According to SCAN, TaNbVC2N [Pm, #6] (remark: doubtful: it includes the strain energy of another functional's geometry) has an energy of mixing from TaNbVN3 and TaNbVC3 in the P-6 structure of -10.58 meV/atom.